DFT results

Q: What does r²SCAN give for Zr substituting for Hf in Hf2Pd (I4/mmm) (10% Zr)?
A: The length of lattice vector a is 3.271 angstrom, the c-axis length is 10.80 angstrom, the average bond length at the dopant site (14 nearest neighbors) is 3.146 angstrom and the change in average atomic volume is 0.475 %.